LiGaCl4 (C2/m) by HSE06@PBE => calculated electronic band gap 4.5 eV
Sb2 Te3, freestanding sheet by PBE0@PBE => calculated electronic band gap 1.8 eV